First-principles data

crystal; space group; system; method; remark; result
hydroxylated (101) face of α-cristobalite SiO2 with 4.9 OH nm⁻² present as single silanols; -; band of the Mo-O stretch of OH bonded to Mo (one mode per cell) at the reacting site after the step O-MoCl4* + H2O + H2O → O-MoCl3(OH)* + HCl + H2O (earlier: MoCl5 binds at O-H and loses Cl as HCl), simulation cell of 1.6 nm²; r2SCAN+rVV10; the product may have lower forms; "mean bond distance of the stretching bonds 1.868 Å; Cartesian IFC between the bonded atoms in the bond direction 22.3 eV/Å²"
Hf(NEtMe)4 adsorbed on bare monoclinic HfO2(-111); -; coverage 0.76 per nm², intact; HSE06-D3//r2SCAN+rVV10; not checked against measurements; Ead (negative values indicate attraction to the surface) -4.02 eV
aqueous conversion of [Ge(HPO4)(OH)3]⁻ (tetrahedral, singlet, ligand bound by 1 phosphoryl O, protonated at phosphoryl O) to [Ge(H2PO4)(OH)4]⁻ (trigonal bipyramidal, singlet, ligand bound by 1 phosphoryl O, protonated at phosphoryl O ×2); -; "balanced by liquid water; ligand, in any protonation state: phosphate"; PBE0-D3(BJ)/SMD//B3LYP-D4 with no outer waters; not checked against measurements; standard Gibbs free energy change at 25 °C 5.5 kJ/mol
amorphous InGaZnO4 of low density (4.75 g/cm³); -; "O atom (bonded to 1 In, 1 Ga and 1 Zn; 3.80 Å from the defect) at an O vacancy holding two H (charge +2; as one H on metal and a hydroxyl; the missing O was bonded to 1 In and 3 Zn; nearest metals Zn at 1.9 Å, In at 1.9 Å, Zn at 2.0 Å, Zn at 3.1 Å and Zn at 3.2 Å)"; DFT-r2SCAN; "such values missed their lab check; a learned potential made the glass"; "NQCC C_Q for ¹⁷O 4.20 MHz; quadrupolar asymmetry 0.36"
MoS2 monolayer on a polar α-In2Se3 monolayer; -; √7×√7 on 2×2 cells, rotated by 19°, the polar layer strained to fit, the polar layer's dipole away from MoS2, which lies on its sixfold side; HSE06 on r2SCAN+rVV10 geometries; not checked against measurements; theoretical band gap Eg 0.73 eV
gaseous Rh(CH3O)(CO)4; -; -; ωB97X-D3(BJ); -; dipole moment 2.34 D
V4Al23; P63/mmc; -; rev-vdW-DF2; not checked against measurements; "temperature-dependent free energy of formation evaluated at 200 °C in the harmonic approximation -0.150 eV atom⁻¹; temperature-dependent free energy of formation evaluated at 300 °C in the harmonic approximation -0.146 eV atom⁻¹; temperature-dependent free energy of formation evaluated at 400 °C in the harmonic approximation -0.142 eV atom⁻¹"
bare Ru(0001) substrate; -; ordered monolayer of the phosphonic acid C10H6F17O3P (R-PO(OH)2 → RPO3* + H2, R = 1H,1H,2H,2H-perfluorodecyl); optB88-vdW on rev-vdW-DF2 geometries; "not checked against measurements; a small difference, which magnifies errors"; "incremental reaction energy per added molecule (2.27 → 2.65 nm⁻², negative if exothermic) -4.4 eV; incremental reaction energy per added molecule (2.65 → 3.17 nm⁻², negative if exothermic) -3.7 eV"
Pd in place of one Mo atom 4.4 Å below the Mo(110) surface; -; -; RPBE on rescaled rev-vdW-DF2 geometries; the same calculation in rev-vdW-DF2 missed its lab check on pure metals; ΔE_sub (Pd from Pd(s), Mo to Mo(s)) 0.88 eV
the gas-phase dissociative ionization e⁻ + CrS2 → CrS + S⁺ + 2 e⁻; -; -; B2GP-PLYP-D3(BJ)//ωB97X-D3(BJ); "not checked against measurements; an electronic state is unsure"; thermochemical threshold Eth(0 K) 12.98 eV
clean (100) surface of tungsten; -; one impact of a neutral 15 eV He atom, incident at 90° to the surface plane, undeflected path 1.87 Å from one W and 1.94 Å from a second, both in the topmost layer, target temperature 0 K, depth increasing inward from the highest host atom; r2SCAN molecular dynamics; one trajectory, not a mean; "total kinetic energy of the slab atoms after 0.5 fs 0.00 eV; total kinetic energy of the slab atoms after 2.9 fs 0.00 eV; total kinetic energy of the slab atoms after 5.4 fs 0.00 eV; total kinetic energy of the slab atoms after 7.9 fs 0.00 eV; total kinetic energy of the slab atoms after 10.6 fs 0.01 eV; total kinetic energy of the slab atoms after 13.6 fs 0.05 eV"
hydroxylated β-Ga2O3(010), with 5.8 terminal OH and 5.8 bridging OH per nm²; -; reaction O-H* + GaMe3 → O-GaMe2* + CH4 (first ligand exchange), 1.37 nm² cell; transition-state theory on HSE06-D3(BJ)//r2SCAN+rVV10; r2SCAN+rVV10 missed its lab check on barriers; "base-10 logarithm of the per-site rate (s⁻¹, per free site) of barrier crossing from the gas at 1 Torr and 100 °C 2.9; base-10 logarithm of the per-site rate (s⁻¹, per free site) of barrier crossing from the gas at 1 Torr and 200 °C 2.2; base-10 logarithm of the per-site rate (s⁻¹, per free site) of barrier crossing from the gas at 1 Torr and 300 °C 1.8; base-10 logarithm of the per-site rate (s⁻¹, per free site) of barrier crossing from the gas at 1 Torr and 400 °C 1.5; log10(k/s⁻¹) from the adsorbed state at 100 °C 3.0; log10(k/s⁻¹) from the adsorbed state at 200 °C 5.2"
O vacancy in a stack of amorphous HfO2 sandwiched between TaN(001) electrodes; -; mixed Hf/Ta site (2 Hf, 1 Ta), 1.9 Å from the electrode's outermost plane at interface 2, 8.0×10¹³ cm⁻²; DFT-r2SCAN; "one site in one model; the defect moves or rebonds away from this site; includes a wider rearrangement of the stack; not checked against measurements"; "defect formation energy for electrons exchanged with the electrode Fermi level, with respect to O2 molecules 5.56 eV; E_scav(O), this site → interstitial in the electrode interior (negative = exothermic) 4.53 eV; gettering energy of this site's O at pre-existing N vacancies in the electrode (negative = favorable) 3.64 eV; ΔE for O transfer from this site to the nearest interface (negative = exothermic) 1.35 eV"
Ni substituting for Al at the asymmetric 35.4° grain boundary (1 -4 1)/(-11 -4 5) (Σ27) in CsCl-type NiAl; -; lowest arrangement found, 1.92 antisite atoms per nm²; LAK + Landauer transport; the same calculation in r2SCAN missed its lab check on pure metals' clean boundaries; "ASR (area-specific resistance) 0.849 fΩ m²; mean reflection coefficient for electrons arriving from the (1 -4 1) grain 45.6 %; mean reflection coefficient for electrons arriving from the (-11 -4 5) grain 47.0 %; Landauer conductance per unit area 0.5452 ×10¹⁵ S/m²"
the aqueous conversion of [TiO(C2H6O7P2)(H2O)3] (distorted octahedral, singlet, ligand bound by 2 phosphoryl O, protonated at alcohol O and phosphoryl O ×2) to [Ti(C2H6O7P2)(OH)2(H2O)2] (octahedral, singlet, ligand bound by 2 phosphoryl O, protonated at alcohol O and phosphoryl O ×2); -; "balanced by liquid water; ligand, in any protonation state: 1-hydroxyethane-1,1-diphosphonate"; r2SCAN-D4/SMD//B3LYP-D4 with no outer waters; not checked against measurements; standard Gibbs free energy change at 25 °C 0.7 kJ/mol
hydroxylated monoclinic ZrO2(-111), with 4.5 bridging OH per nm²; -; adsorbed product of the step O-Zr(NMe2)3* + H2O → O-Zr(NMe2)2(OH)* + HNMe2 (earlier: Zr(NMe2)4 binds at O-H and loses NMe2 as HNMe2), coverage 0.75 per nm²; r2SCAN on r2SCAN+rVV10 geometries; the product may have lower forms; vacuum-level shift upon adsorption (vs. the adsorbate-free surface) -0.26 eV
bare Cu(111); -; ordered monolayer of the thiol C10H5F17S (R-SH → RS* + ½ H2, R = 1H,1H,2H,2H-perfluorodecyl), 2.6 molecules per nm², 1 per cell; r2SCAN+rVV10 on rev-vdW-DF2 geometries; "not checked against measurements; without the metal adatoms that real thiolates bind"; energy of reaction per attached molecule starting from the unfunctionalised substrate and the gas (negative if downhill) -1.93 eV
adsorbed AlF2I on Al-terminated Al3Ti(110); -; -; detailed balance with unit sticking on rev-vdW-DF2; this method missed its lab check on binding energies; "common logarithm of the desorption rate coefficient k_des in s⁻¹ at 200 °C -6.0; common logarithm of the desorption rate coefficient k_des in s⁻¹ at 300 °C -2.0; common logarithm of the desorption rate coefficient k_des in s⁻¹ at 400 °C 0.9"
bare Au(111) substrate; -; ordered monolayer of the thiol C11H25NS (R-SH → RS* + ½ H2, R = 11-aminoundecyl); rev-vdW-DF2; "not checked against measurements; without the metal adatoms that real thiolates bind; without the herringbone reconstruction; a small difference, which magnifies errors"; "incremental reaction energy per added molecule (3.92 → 4.58 nm⁻², negative if exothermic) -1.6 eV; incremental reaction energy per added molecule (4.58 → 5.49 nm⁻², negative if exothermic) -0.7 eV"
EtOH adsorbed on fluorinated rutile SnO2(110), with 4.7 terminal F and 4.7 bridging F per nm²; -; coverage 0.78 per nm², intact; HSE06-D3//r2SCAN+rVV10; "not checked against measurements; depends on the slab's thickness"; Ead (negative values indicate attraction to the surface) -0.82 eV
MoBr4···SiH3 pre-reaction complex for gas-phase abstraction leading to MoBr3 + SiH3Br; -; quartet PES; ωB97X-D3(BJ); -; "S_rel (298 K, 1 bar, separated reactants as zero) -151.7 J/(mol K); length of the extra molybdenum-silicon bond connecting the two reaction partners 2.72 Å; order of the additional molybdenum-silicon bond between the two reacting species from Mayer analysis 0.48; Σq_Hirshfeld (atoms of reactant 1) -0.03 e; fragment spin population of reactant 1 2.62"
MoSe2 (bottom)/WSSe (top) bilayer with stacking sequence AbA CbC and Se-W-S planes in ascending order; -; stacking written from the bottom layer up, anion sites capitalized, lattice mismatch fully accommodated by strain; rev-vdW-DF2; not checked against measurements; "VB edge position relative to E_vac on the upper side -5.922 eV; CBM energy referenced to the top-surface vacuum level -4.710 eV"